Relaxed structures from a DFT study of these cases:
- a Si vacancy with added 2 H near the interface of Si4O5N2 on Si(001)
- a Si vacancy near the interface of Si4O5N2 on Si(001)

They can include metastable forms and reference structures, such as a clean host or a free molecule. Learned potentials proposed many of the starting structures, and made any amorphous part.

A periodic cell (H8N22O54Si153, charge +2), relaxed in r2SCAN:
237
Lattice="11.5491 0 0 0 11.5491 0 -0.5436 -0.5228 28.8671" pbc="T T T"
O 10.913 7.304 0.171
O 0.398 11.347 0.299
O 3.311 11.325 0.326
Si 10.303 11.423 0.482
Si 2.203 3.551 0.632
Si 9.299 3.854 0.58
O 5.158 6.02 0.59
Si 4.58 7.531 0.646
Si 4.954 11.252 0.617
Si 5.213 3.283 0.817
Si 9.464 7.449 0.999
Si 2.277 7.584 1.001
Si 1.849 11.348 1.111
Si 9.56 1.789 1.806
O 5.555 8.068 1.84
Si 9.546 9.583 1.948
Si 5.474 5.233 2.033
Si 1.788 5.52 2.005
Si 5.493 1.456 2.131
Si 1.836 1.826 2.223
Si 9.366 5.523 2.236
Si 5.534 9.659 2.283
Si 1.817 9.414 2.37
Si 7.587 1.716 3.256
Si 11.352 1.856 3.401
Si 7.382 5.607 3.419
Si 11.4 5.555 3.413
Si 7.616 9.653 3.382
Si 3.641 5.552 3.489
Si 11.333 9.455 3.497
Si 3.698 1.72 3.616
Si 3.684 9.561 3.73
Si 7.495 3.646 4.725
Si 7.495 7.611 4.696
Si 7.583 -0.07 4.813
Si 11.375 3.701 4.849
Si 11.356 7.495 4.795
Si 11.361 11.443 4.774
Si 3.695 3.681 4.902
Si 3.695 7.503 4.857
Si 3.641 11.441 5.042
Si 9.406 7.527 6.117
Si 1.743 3.679 6.222
Si 5.641 3.667 6.2
Si 9.411 3.696 6.151
Si 1.733 7.53 6.168
Si 5.636 7.55 6.167
Si 1.664 11.43 6.242
Si 5.657 11.419 6.211
Si 9.474 11.436 6.187
Si 5.645 5.621 7.534
Si 9.419 5.627 7.523
Si 1.71 9.466 7.519
Si 5.615 9.469 7.534
Si 9.447 9.464 7.495
Si 1.723 1.778 7.596
Si 5.623 1.763 7.577
Si 9.454 1.79 7.561
Si 1.744 5.625 7.559
Si 3.679 1.752 8.901
Si 7.53 1.757 8.928
Si 11.365 1.776 8.942
Si 3.697 5.629 8.897
Si 7.53 5.625 8.93
Si 11.354 5.63 8.907
Si 3.649 9.489 8.852
Si 7.535 9.466 8.89
Si 11.357 9.476 8.887
Si 3.688 3.675 10.24
Si 3.658 7.59 10.234
Si -0.173 -0.168 10.286
Si 3.665 -0.173 10.255
Si 7.529 -0.182 10.279
Si -0.172 3.697 10.273
Si 7.525 3.683 10.259
Si -0.175 7.579 10.258
Si 7.53 7.563 10.277
Si 5.575 -0.172 11.621
Si 9.449 -0.173 11.642
Si 9.441 3.636 11.598
Si 1.774 3.657 11.611
Si 5.597 3.68 11.613
Si 1.749 7.557 11.638
Si 5.566 7.647 11.61
Si 9.465 7.59 11.626
Si 1.769 -0.173 11.652
Si 9.491 5.593 12.841
Si 1.754 5.582 12.941
Si 5.535 5.681 12.853
Si 5.601 1.736 12.975
Si 9.427 1.736 13.011
Si 1.752 1.751 13.023
Si 1.803 9.467 13.047
Si 9.443 9.492 13.049
Si 5.639 9.523 13.085
Si 7.518 5.773 14.039
Si -0.193 5.424 14.254
Si 3.652 5.668 14.344
Si -0.197 1.665 14.373
Si 7.493 1.724 14.375
Si 3.705 1.785 14.362
Si -0.153 9.424 14.364
Si 3.707 9.51 14.501
Si 7.562 9.637 14.513
Si 7.331 3.861 15.286
Si -0.111 7.372 15.479
Si 7.56 7.556 15.568
Si 3.692 3.733 15.721
Si 3.935 7.526 15.748
Si -0.19 -0.242 15.802
Si 3.752 -0.065 15.824
Si 11.208 3.542 15.777
Si 7.635 -0.002 16.058
H 1.173 7.227 16.235
Si 9.049 3.868 16.769
Si 5.648 4.429 16.833
Si 9.521 7.09 16.787
H 1.714 1.714 16.99
Si 1.722 3.385 16.967
Si 5.828 6.775 16.971
Si 1.745 0.067 17.055
Si 5.602 -0.018 17.319
N 9.316 5.439 17.416
Si 9.692 -0.028 17.489
O 8.321 2.764 17.797
H 0.188 8.001 18.226
O 1.132 8.253 18.233
O 5.367 10.121 18.179
N 5.671 1.358 18.441
O 6.071 3.959 18.375
N 9.863 7.646 18.429
O 10.281 1.133 18.524
O 1.982 3.646 18.543
O 6.346 6.972 18.501
O 9.493 10.236 18.459
Si 6.926 2.598 18.637
Si 9.737 5.998 18.963
Si 9.406 8.953 19.446
Si 1.863 -0.005 19.464
O 11.169 5.439 19.451
O 3.356 8.714 19.454
Si 4.42 9.944 19.515
N 3.584 -0.076 19.597
Si 1.752 8.489 19.709
Si 4.571 1.333 19.819
Si 7.168 7.049 19.909
Si 10.864 1.358 20.049
N 1.053 1.519 19.982
N 7.821 8.657 20.013
O 7.435 2.309 20.128
Si 1.952 3.05 20.082
N 8.519 5.921 20.126
N 1.231 10.103 20.218
N 3.512 2.533 20.594
O 1.354 7.148 20.624
O 7.554 -0.315 20.796
Si 0.472 5.736 20.812
O 10.404 9.068 20.766
O 5.404 9.67 20.765
O 10.563 0.042 20.923
O 10.16 2.554 20.883
H 6.146 6.816 20.927
O 1.379 4.341 20.957
Si 7.007 9.733 21.063
Si 7.078 1.173 21.258
Si -0.126 10.268 21.26
N 5.395 1.16 21.362
Si 9.041 5.654 21.75
N 10.779 5.888 22.027
H 2.931 0.523 22.094
Si 3.911 1.614 22.106
O 8.641 4.166 22.238
Si 9.281 2.686 22.275
O 8.041 1.642 22.462
O 8.106 6.719 22.53
O 7.299 9.271 22.593
O 0.44 10.455 22.763
Si 7.23 7.819 23.323
O 5.645 7.425 23.365
O 10.228 2.44 23.548
O 3.972 2.056 23.665
Si 10.985 6.179 23.728
H 1.222 4.682 23.783
O 10.834 7.762 24.078
Si 0.999 10.936 24.239
H 7.084 4.386 24.329
N 0.878 5.468 24.318
O 3.233 8.104 24.338
O 2.522 -0.047 24.372
O 9.652 5.553 24.433
Si 4.71 7.514 24.688
O 0.092 0.613 24.754
Si 3.592 1.047 24.936
N 7.85 7.755 24.915
Si 10.478 1.703 24.969
N 7.119 4.96 25.16
N 0.889 9.507 25.159
Si 8.396 6.09 25.316
O 4.922 0.272 25.43
O 4.604 6.028 25.368
Si 10.916 8.774 25.354
O 9.799 9.937 25.415
O 9.185 0.94 25.573
Si 2.21 8.52 25.552
N 5.39 8.617 25.821
O 10.916 2.855 25.997
Si 1.364 5.566 25.977
Si 7.07 8.835 26.034
N 7.279 10.556 26.018
O 3.034 1.963 26.142
Si 5.741 5.149 26.159
O 1.816 7.096 26.22
Si 8.902 11.033 26.225
O 2.491 4.486 26.405
Si 5.944 -0.079 26.658
O 10.876 7.938 26.731
O 2.978 9.395 26.66
N 5.11 3.675 26.789
N 8.883 6.156 26.94
Si 3.415 3.299 27.015
N 0.023 5.282 27.026
Si 4.471 9.102 27.173
O 6.504 1.299 27.303
Si -0.394 3.651 27.371
O 6.3 6.037 27.411
Si 10.466 6.53 27.432
O 7.469 8.384 27.55
O 9.238 11.037 27.818
Si 6.099 2.758 27.917
Si 7.633 6.796 27.94
N 5.117 10.538 27.887
O 0.744 2.831 28.167
O 4.387 7.89 28.222
O 7.463 3.448 28.45
O 9.94 3.652 28.406
H 1.21 7.317 28.517
N 3.205 2.987 28.731

A periodic cell (H8N22O54Si153, charge +1, net moment 1 μB), relaxed in r2SCAN:
237
Lattice="11.5491 0 0 0 11.5491 0 -0.5436 -0.5228 28.8671" pbc="T T T"
O 10.911 7.303 0.167
O 0.397 11.347 0.289
O 3.308 11.323 0.317
Si 10.303 11.421 0.485
Si 2.199 3.552 0.634
Si 9.298 3.851 0.582
O 5.156 6.021 0.585
Si 4.576 7.531 0.645
Si 4.95 11.25 0.62
Si 5.209 3.283 0.82
Si 9.464 7.449 1.002
Si 2.274 7.584 1.002
Si 1.848 11.347 1.108
Si 9.561 1.787 1.805
O 5.553 8.068 1.836
Si 9.548 9.583 1.949
Si 5.473 5.235 2.031
Si 1.787 5.52 2.002
Si 5.489 1.455 2.127
Si 1.836 1.823 2.217
Si 9.366 5.522 2.235
Si 5.533 9.659 2.28
Si 1.817 9.418 2.366
Si 7.585 1.716 3.256
Si 11.354 1.854 3.402
Si 7.381 5.606 3.419
Si 11.402 5.555 3.413
Si 7.615 9.651 3.381
Si 3.641 5.554 3.489
Si 11.337 9.451 3.499
Si 3.696 1.72 3.617
Si 3.685 9.561 3.728
Si 7.495 3.645 4.725
Si 7.494 7.61 4.698
Si 7.582 -0.07 4.811
Si 11.378 3.7 4.846
Si 11.355 7.493 4.796
Si 11.362 11.441 4.773
Si 3.696 3.682 4.9
Si 3.694 7.505 4.858
Si 3.639 11.442 5.039
Si 9.414 3.697 6.149
Si 9.408 7.524 6.121
Si 1.744 3.678 6.223
Si 5.64 3.667 6.201
Si 1.734 7.527 6.171
Si 5.635 7.548 6.17
Si 1.666 11.428 6.243
Si 5.656 11.418 6.21
Si 9.476 11.434 6.184
Si 5.646 5.62 7.538
Si 9.417 5.624 7.528
Si 1.709 9.465 7.522
Si 5.614 9.469 7.538
Si 9.445 9.463 7.496
Si 1.724 1.776 7.598
Si 5.623 1.762 7.576
Si 9.455 1.79 7.555
Si 1.744 5.622 7.564
Si 3.68 1.749 8.904
Si 7.535 1.757 8.922
Si 11.365 1.774 8.943
Si 3.697 5.627 8.902
Si 7.53 5.623 8.937
Si 11.354 5.627 8.911
Si 3.648 9.484 8.858
Si 7.537 9.463 8.893
Si 11.358 9.472 8.889
Si 3.689 3.672 10.246
Si 3.66 7.586 10.245
Si -0.172 -0.171 10.29
Si 3.667 -0.175 10.26
Si 7.53 -0.176 10.274
Si -0.175 3.692 10.277
Si 7.519 3.676 10.262
Si -0.175 7.577 10.264
Si 7.524 7.563 10.284
Si 5.586 -0.176 11.62
Si 9.449 -0.177 11.643
Si 9.436 3.636 11.598
Si 1.773 3.656 11.615
Si 5.597 3.684 11.622
Si 1.748 7.551 11.646
Si 5.569 7.641 11.62
Si 9.465 7.588 11.626
Si 1.771 -0.183 11.659
Si 9.473 5.591 12.844
Si 5.508 5.678 12.877
Si 1.751 1.746 13.023
Si 5.597 1.732 12.973
Si 9.424 1.734 13.01
Si 1.751 5.575 12.955
Si 1.813 9.46 13.063
Si 5.629 9.53 13.09
Si 9.441 9.491 13.055
Si 7.507 5.777 14.042
Si -0.207 5.423 14.245
Si -0.2 1.663 14.372
Si 7.489 1.722 14.373
Si 3.703 1.778 14.366
Si 3.642 5.68 14.36
Si -0.152 9.414 14.362
Si 3.727 9.473 14.506
Si 7.56 9.626 14.511
Si 7.33 3.859 15.28
Si -0.123 7.364 15.485
Si 7.558 7.552 15.59
Si 3.694 3.732 15.715
Si -0.195 -0.248 15.799
Si 3.746 -0.085 15.812
Si 11.207 3.542 15.774
Si 3.844 7.514 15.838
Si 7.629 -0.009 16.052
H 1.148 7.211 16.246
Si 9.046 3.867 16.763
Si 5.651 4.443 16.824
Si 9.516 7.091 16.775
Si 1.742 0.062 17.046
H 1.717 1.71 16.991
Si 1.726 3.385 16.957
Si 5.815 6.796 16.952
Si 5.591 -0.02 17.309
N 9.308 5.437 17.414
Si 9.682 -0.032 17.481
O 8.317 2.763 17.796
H 0.167 8.002 18.226
O 1.11 8.258 18.235
O 5.359 10.123 18.183
N 5.662 1.357 18.436
O 6.065 3.961 18.37
N 9.856 7.644 18.428
O 10.271 1.128 18.523
O 1.971 3.648 18.539
O 6.307 6.967 18.508
O 9.485 10.237 18.461
Si 6.917 2.599 18.627
Si 9.726 5.998 18.955
Si 9.395 8.949 19.439
Si 1.852 -0.005 19.451
O 11.156 5.435 19.452
O 3.342 8.716 19.459
Si 4.409 9.944 19.512
N 3.573 -0.076 19.598
Si 1.738 8.491 19.705
Si 4.562 1.332 19.809
Si 7.149 7.046 19.896
Si 10.855 1.357 20.043
N 1.043 1.52 19.979
N 7.808 8.654 20.006
O 7.424 2.308 20.122
Si 1.942 3.05 20.074
N 8.507 5.922 20.121
N 1.218 10.106 20.215
N 3.502 2.533 20.59
O 1.342 7.149 20.624
O 7.543 -0.317 20.794
Si 0.461 5.735 20.807
O 10.389 9.072 20.767
O 5.392 9.669 20.766
O 10.554 0.048 20.928
O 10.151 2.555 20.879
H 6.147 6.817 20.935
O 1.371 4.341 20.955
Si 6.995 9.729 21.054
Si 7.067 1.173 21.249
Si -0.138 10.269 21.255
N 5.385 1.16 21.356
Si 9.031 5.654 21.741
N 10.769 5.887 22.024
H 2.92 0.524 22.091
Si 3.901 1.613 22.097
O 8.633 4.166 22.237
Si 9.271 2.685 22.269
O 8.03 1.642 22.455
O 8.104 6.715 22.537
O 7.291 9.268 22.587
O 0.431 10.452 22.761
Si 7.224 7.818 23.319
O 5.64 7.422 23.364
O 10.215 2.438 23.546
O 3.964 2.054 23.659
Si 10.977 6.178 23.723
H 1.23 4.696 23.768
O 10.827 7.762 24.073
Si 0.992 10.935 24.234
H 7.078 4.391 24.326
N 0.872 5.469 24.314
O 3.229 8.102 24.336
O 2.515 -0.047 24.37
O 9.649 5.553 24.437
O 0.086 0.613 24.748
Si 4.706 7.514 24.688
Si 3.587 1.048 24.931
N 7.844 7.757 24.913
Si 10.472 1.703 24.966
N 7.114 4.962 25.159
N 0.884 9.506 25.155
Si 8.391 6.093 25.315
O 4.916 0.272 25.425
O 4.6 6.028 25.369
Si 10.911 8.773 25.35
O 9.795 9.936 25.414
Si 2.205 8.519 25.549
O 9.181 0.939 25.574
N 5.385 8.618 25.819
O 10.914 2.853 25.993
Si 1.358 5.564 25.973
Si 7.065 8.836 26.032
N 7.273 10.556 26.016
O 3.031 1.964 26.138
Si 5.737 5.149 26.16
O 1.812 7.095 26.215
Si 8.898 11.031 26.228
O 2.487 4.484 26.398
Si 5.938 -0.079 26.656
O 10.873 7.935 26.726
O 2.974 9.394 26.656
N 5.106 3.676 26.788
N 8.878 6.159 26.938
Si 3.411 3.299 27.016
N 0.017 5.281 27.021
Si 4.465 9.103 27.173
O 6.496 1.3 27.298
Si -0.397 3.649 27.369
O 6.298 6.039 27.409
Si 10.462 6.528 27.43
O 7.464 8.385 27.547
O 9.233 11.033 27.818
Si 6.094 2.758 27.92
Si 7.63 6.797 27.943
N 5.112 10.538 27.884
O 0.742 2.832 28.164
O 4.381 7.886 28.216
O 7.461 3.444 28.448
O 9.933 3.651 28.398
H 1.211 7.314 28.516
N 3.202 2.989 28.728

A periodic cell (H8N22O54Si153), relaxed in r2SCAN:
237
Lattice="11.5491 0 0 0 11.5491 0 -0.5436 -0.5228 28.8671" pbc="T T T"
O 10.91 7.295 0.133
O 3.307 11.323 0.326
O 0.4 11.351 0.3
Si 10.304 11.415 0.501
Si 9.299 3.842 0.559
O 5.156 6.026 0.592
Si 4.95 11.254 0.624
Si 2.192 3.564 0.655
Si 4.58 7.537 0.65
Si 5.187 3.287 0.821
Si 9.472 7.447 0.987
Si 2.28 7.586 1.017
Si 1.849 11.351 1.122
Si 9.567 1.789 1.81
O 5.569 8.075 1.829
Si 5.478 5.234 2.035
Si 1.802 5.525 2.029
Si 9.56 9.574 1.961
Si 5.489 1.461 2.132
Si 1.845 1.828 2.234
Si 9.388 5.516 2.219
Si 5.545 9.664 2.284
Si 1.826 9.422 2.38
Si 7.589 1.718 3.266
Si 11.36 1.855 3.414
Si 7.401 5.598 3.416
Si 11.411 5.554 3.427
Si 7.625 9.649 3.395
Si 3.662 5.553 3.511
Si 11.347 9.449 3.515
Si 3.705 1.72 3.635
Si 3.7 9.561 3.738
Si 7.509 3.646 4.742
Si 7.509 7.603 4.707
Si 7.59 -0.069 4.827
Si 11.367 7.492 4.813
Si 11.372 11.442 4.788
Si 3.716 3.679 4.926
Si 11.391 3.699 4.863
Si 3.711 7.508 4.876
Si 3.654 11.44 5.055
Si 9.421 7.524 6.136
Si 9.488 -0.111 6.202
Si 1.76 3.676 6.244
Si 5.661 3.662 6.236
Si 9.431 3.697 6.17
Si 1.749 7.525 6.188
Si 5.652 7.548 6.19
Si 5.665 11.42 6.237
Si 1.68 11.426 6.258
Si 9.437 5.627 7.547
Si 1.724 9.463 7.539
Si 9.464 9.466 7.513
Si 1.743 1.771 7.619
Si 5.64 1.756 7.623
Si 9.476 1.79 7.58
Si 1.76 5.624 7.586
Si 5.663 5.624 7.567
Si 5.633 9.469 7.564
Si 3.71 5.633 8.931
Si 11.371 5.632 8.936
Si 3.661 9.482 8.881
Si 7.562 9.462 8.916
Si 11.377 9.47 8.911
Si 7.567 1.742 8.963
Si -0.16 1.772 8.97
Si 3.685 1.759 8.953
Si 7.555 5.628 8.959
Si -0.137 -0.177 10.317
Si 3.685 -0.182 10.294
Si -0.16 3.693 10.298
Si 3.67 3.694 10.298
Si 7.532 3.678 10.278
Si -0.154 7.583 10.296
Si 3.669 7.591 10.28
Si 7.565 7.569 10.312
Si 7.597 11.352 10.327
Si 5.626 -0.178 11.627
Si 9.45 3.625 11.606
Si 5.607 3.697 11.634
Si 5.601 7.644 11.625
Si 1.79 -0.184 11.708
Si 1.749 3.727 11.69
Si 1.759 7.56 11.694
Si 9.498 7.565 11.674
Si 9.529 11.31 11.724
Si 9.533 5.558 12.869
Si 5.509 5.69 12.89
Si 5.615 1.737 12.971
Si 9.447 1.722 13.012
Si 1.753 1.775 13.035
Si 1.63 5.642 13.08
Si 1.844 9.458 13.129
Si 5.707 9.534 13.09
Si 9.585 9.416 13.183
Si 7.537 5.752 14.008
Si 3.628 5.717 14.341
Si -0.195 1.723 14.385
Si 7.507 1.691 14.366
Si 3.718 1.823 14.356
Si 11.234 5.711 14.461
Si 3.812 9.505 14.486
Si 7.633 9.6 14.527
Si -0.005 9.311 14.602
Si 7.353 3.828 15.25
Si 7.775 7.512 15.555
Si 11.21 3.633 15.736
Si 3.712 3.784 15.702
Si -0.202 -0.194 15.793
Si 3.76 -0.048 15.78
Si 4.032 7.548 15.811
Si 7.632 -0.03 16.06
H 1.298 6.638 16.209
Si 0.313 7.729 16.413
Si 9.054 3.836 16.747
Si 5.696 4.456 16.79
Si 9.699 7.055 16.799
H 1.751 1.78 16.919
Si 1.717 3.455 16.912
Si 6.006 6.8 16.882
H 3.036 7.561 16.901
Si 1.743 0.15 16.98
Si 5.574 -0.008 17.296
N 9.25 5.411 17.389
Si 9.669 -0.064 17.497
O 8.297 2.75 17.794
O 0.97 8.433 17.834
O 5.298 10.138 18.156
O 6.055 3.967 18.35
N 5.628 1.361 18.435
O 1.968 3.68 18.503
O 6.276 6.982 18.489
N 9.681 7.571 18.51
O 9.45 10.191 18.458
O 10.205 1.092 18.566
Si 6.893 2.601 18.618
Si 9.558 5.936 18.959
Si 1.555 8.537 19.345
O 3.196 8.754 19.287
Si 1.787 0.041 19.351
O 10.97 5.288 19.433
Si 9.328 8.915 19.459
Si 4.304 9.941 19.451
N 3.502 -0.062 19.588
Si 4.508 1.337 19.794
N 0.99 1.556 19.944
Si 7.072 7.048 19.898
Si 1.898 3.086 20.031
N 7.735 8.649 20.045
N 1.063 10.12 19.98
Si 10.81 1.362 20.064
O 7.377 2.311 20.124
N 8.358 5.85 20.142
O 1.153 7.172 20.248
N 3.451 2.556 20.572
Si 0.355 5.75 20.672
O 5.277 9.637 20.716
O 7.444 -0.325 20.794
O 10.315 9.084 20.793
O 10.094 2.559 20.895
O 1.329 4.403 20.887
H 6.043 6.84 20.919
O 10.546 0.073 20.996
Si 6.881 9.723 21.044
Si 7.002 1.175 21.244
Si -0.159 10.256 21.184
N 5.318 1.168 21.351
Si 8.966 5.65 21.732
N 10.723 5.922 21.968
H 2.833 0.57 22.082
Si 3.837 1.638 22.078
Si 9.211 2.682 22.277
O 8.595 4.172 22.279
O 7.967 1.64 22.455
O 8.066 6.733 22.535
O 7.16 9.282 22.593
O 0.55 10.385 22.65
Si 7.17 7.825 23.308
O 5.6 7.381 23.374
O 3.924 2.064 23.65
O 10.15 2.441 23.56
H 1.303 4.834 23.664
Si 10.947 6.201 23.668
O 10.782 7.785 24.025
Si 1.006 10.897 24.149
H 7.047 4.409 24.312
N 0.839 5.492 24.277
O 3.205 8.092 24.337
O 2.513 -0.062 24.363
O 9.634 5.577 24.418
O 0.047 0.558 24.61
Si 4.68 7.506 24.698
Si 3.572 1.048 24.918
Si 10.48 1.67 24.937
N 7.809 7.771 24.899
N 7.093 4.972 25.15
N 0.868 9.494 25.114
Si 8.37 6.109 25.291
Si 10.891 8.77 25.316
O 4.91 0.285 25.415
O 4.572 6.029 25.396
O 9.775 9.929 25.419
Si 2.178 8.507 25.545
O 9.205 0.932 25.61
N 5.359 8.628 25.815
Si 1.332 5.554 25.938
O 11.012 2.784 25.967
Si 7.041 8.843 26.026
N 7.262 10.564 26.021
O 3.019 1.952 26.139
Si 5.723 5.15 26.165
O 1.799 7.078 26.214
Si 8.891 11.023 26.244
O 2.458 4.467 26.366
Si 5.923 -0.07 26.652
O 10.871 7.915 26.683
O 2.941 9.384 26.657
N 5.088 3.676 26.787
N 8.857 6.168 26.916
Si 3.39 3.297 27.006
N -0.011 5.258 26.978
Si 4.439 9.11 27.171
O 6.485 1.306 27.3
Si -0.402 3.62 27.336
O 6.288 6.035 27.415
Si 10.448 6.516 27.396
O 7.442 8.387 27.54
O 9.224 11.006 27.835
Si 6.069 2.76 27.927
Si 7.621 6.801 27.934
N 5.09 10.547 27.875
O 0.71 2.846 28.205
O 4.37 7.894 28.217
O 9.871 3.599 28.294
O 7.42 3.452 28.484
H 1.212 7.297 28.529
N 3.182 3 28.723

A periodic cell (H8N22O54Si153, charge -1, net moment 1 μB), relaxed in r2SCAN:
237
Lattice="11.5491 0 0 0 11.5491 0 -0.5436 -0.5228 28.8671" pbc="T T T"
O 10.904 7.297 0.155
O 0.394 11.348 0.291
O 3.304 11.323 0.317
Si 10.299 11.418 0.49
Si 2.195 3.556 0.638
Si 9.294 3.848 0.583
O 5.151 6.022 0.589
Si 4.572 7.532 0.649
Si 4.946 11.248 0.624
Si 5.202 3.286 0.822
Si 9.46 7.448 0.998
Si 2.271 7.588 1.009
Si 1.845 11.35 1.113
Si 9.56 1.787 1.809
O 5.554 8.072 1.832
Si 5.469 5.237 2.038
Si 1.786 5.523 2.009
Si 9.548 9.581 1.955
Si 5.486 1.457 2.128
Si 1.835 1.827 2.221
Si 9.363 5.523 2.234
Si 5.531 9.661 2.288
Si 1.817 9.423 2.374
Si 7.582 1.72 3.262
Si 11.353 1.858 3.408
Si 7.38 5.609 3.424
Si 11.399 5.56 3.421
Si 7.614 9.653 3.39
Si 3.641 5.558 3.498
Si 11.336 9.455 3.509
Si 3.695 1.724 3.624
Si 3.685 9.565 3.739
Si 7.495 3.65 4.734
Si 7.494 7.612 4.71
Si 7.582 -0.066 4.819
Si 11.354 7.498 4.809
Si 11.363 11.447 4.782
Si 3.696 3.686 4.91
Si 11.378 3.704 4.854
Si 3.695 7.51 4.871
Si 3.641 11.448 5.05
Si 9.407 7.531 6.136
Si 9.478 -0.106 6.193
Si 1.745 3.683 6.234
Si 5.64 3.673 6.213
Si 9.416 3.704 6.159
Si 1.734 7.533 6.187
Si 5.636 7.554 6.186
Si 5.658 11.427 6.224
Si 1.668 -0.113 6.255
Si 9.421 5.629 7.543
Si 1.711 9.475 7.537
Si 9.447 9.476 7.509
Si 1.726 1.784 7.614
Si 5.627 1.772 7.593
Si 9.459 1.799 7.566
Si 1.746 5.627 7.58
Si 5.649 5.625 7.555
Si 5.617 9.479 7.553
Si 3.684 1.758 8.924
Si 7.543 1.773 8.937
Si 3.699 5.634 8.921
Si 11.357 5.633 8.93
Si 3.651 9.494 8.875
Si 7.541 9.482 8.909
Si 11.359 9.483 8.906
Si 11.365 1.784 8.96
Si 7.536 5.629 8.954
Si -0.171 -0.159 10.309
Si 3.667 -0.166 10.283
Si 7.529 -0.152 10.296
Si -0.171 3.699 10.301
Si 3.692 3.68 10.27
Si 7.531 3.686 10.289
Si -0.166 7.587 10.28
Si 3.664 7.596 10.262
Si 7.537 7.577 10.291
Si 5.586 -0.157 11.648
Si 1.775 3.665 11.643
Si 5.606 3.699 11.643
Si 9.448 3.661 11.637
Si 9.472 7.601 11.641
Si 5.588 7.658 11.621
Si 1.769 -0.178 11.682
Si 9.449 -0.158 11.664
Si 1.753 7.559 11.668
Si 9.517 5.624 12.887
Si 5.527 5.703 12.881
Si 9.439 1.75 13.041
Si 5.569 1.754 13.011
Si 1.772 5.585 12.98
Si 1.748 1.749 13.051
Si 1.817 9.469 13.087
Si 5.626 9.537 13.103
Si 9.458 9.502 13.068
Si 7.528 5.801 14.053
Si -0.168 5.476 14.312
Si -0.193 1.667 14.42
Si 7.483 1.737 14.382
Si 3.677 1.8 14.43
Si 3.683 5.729 14.359
Si -0.152 9.371 14.392
Si 3.741 9.429 14.524
Si 7.568 9.615 14.513
Si 7.325 3.877 15.285
Si 0.082 7.389 15.596
Si 7.569 7.555 15.63
Si 3.629 3.794 15.723
Si -0.179 -0.279 15.797
Si 3.722 -0.119 15.807
Si -0.277 3.554 15.807
Si 3.601 7.51 15.916
Si 7.624 -0.011 16.05
Si 9.076 3.867 16.732
Si 9.61 7.101 16.729
Si 5.616 4.47 16.795
Si 5.72 6.837 16.906
Si 1.736 0.107 17.055
H 1.703 1.605 17.052
Si 1.697 4.124 17.052
Si 5.572 -0.029 17.291
H 1.56 5.587 17.258
N 9.331 5.444 17.38
Si 9.691 -0.046 17.466
O 8.315 2.782 17.787
H 0.143 7.958 18.244
O 5.355 10.117 18.186
O 6.045 3.965 18.345
O 1.094 8.191 18.252
N 5.653 1.348 18.432
N 9.867 7.635 18.428
O 10.256 1.11 18.533
O 2.031 3.518 18.546
O 6.245 6.97 18.485
O 9.486 10.229 18.463
Si 6.904 2.609 18.598
Si 9.713 5.992 18.923
Si 1.835 -0.049 19.419
Si 9.393 8.933 19.423
O 11.125 5.4 19.457
O 3.334 8.691 19.476
Si 4.396 9.926 19.504
N 3.562 -0.1 19.614
Si 1.728 8.454 19.705
Si 4.55 1.31 19.799
Si 7.119 7.039 19.842
Si 10.856 1.326 20.042
N 1.034 1.466 20.021
N 7.798 8.638 19.981
O 7.411 2.309 20.102
Si 1.933 2.996 20.064
N 8.484 5.913 20.093
N 1.209 10.063 20.228
N 3.491 2.496 20.617
O 1.339 7.106 20.64
O 7.543 -0.332 20.776
Si 0.452 5.696 20.792
O 10.362 9.051 20.779
O 5.385 9.648 20.762
O 10.534 0.022 20.938
O 10.15 2.53 20.88
H 6.152 6.808 20.918
O 1.348 4.299 20.955
Si 6.989 9.714 21.023
Si 7.062 1.162 21.216
Si -0.151 10.244 21.244
N 5.387 1.133 21.353
Si 9.013 5.638 21.702
N 10.751 5.866 22.014
H 2.949 0.461 22.118
Si 3.901 1.574 22.089
Si 9.258 2.669 22.249
O 8.623 4.153 22.223
O 8.02 1.625 22.436
O 8.097 6.68 22.546
O 7.29 9.251 22.566
O 0.409 10.43 22.766
Si 7.22 7.804 23.293
O 5.632 7.413 23.362
O 10.185 2.432 23.55
O 3.956 2.033 23.658
H 1.291 4.766 23.718
Si 10.959 6.164 23.701
O 10.805 7.751 24.062
Si 0.976 10.921 24.222
H 7.062 4.402 24.31
N 0.857 5.465 24.307
O 3.22 8.093 24.338
O 2.497 -0.062 24.39
O 9.651 5.54 24.454
O 0.069 0.598 24.747
Si 4.7 7.509 24.682
Si 3.576 1.037 24.924
N 7.832 7.751 24.9
Si 10.459 1.693 24.957
N 7.107 4.954 25.155
N 0.872 9.493 25.155
Si 8.384 6.089 25.304
Si 10.899 8.758 25.336
O 4.903 0.258 25.43
O 4.594 6.024 25.369
O 9.783 9.924 25.417
Si 2.194 8.509 25.55
O 9.173 0.93 25.583
N 5.375 8.615 25.815
O 10.91 2.834 25.995
Si 1.347 5.555 25.961
Si 7.057 8.829 26.019
N 7.266 10.551 26.016
O 3.03 1.955 26.139
Si 5.732 5.144 26.157
O 1.81 7.083 26.22
Si 8.891 11.021 26.23
O 2.479 4.477 26.39
Si 5.928 -0.086 26.656
O 10.865 7.922 26.714
O 2.965 9.384 26.657
N 5.1 3.672 26.787
N 8.865 6.153 26.932
Si 3.404 3.293 27.012
N 0.008 5.271 27.01
Si 4.458 9.097 27.172
O 6.484 1.295 27.299
Si -0.404 3.64 27.364
O 6.291 6.032 27.408
Si 10.451 6.518 27.419
O 7.456 8.379 27.536
O 9.227 11.02 27.822
Si 6.085 2.754 27.922
Si 7.623 6.794 27.938
N 5.105 10.53 27.885
O 0.735 2.833 28.168
O 4.377 7.879 28.213
O 7.455 3.436 28.448
O 9.922 3.646 28.389
H 1.207 7.317 28.523
N 3.196 2.992 28.726
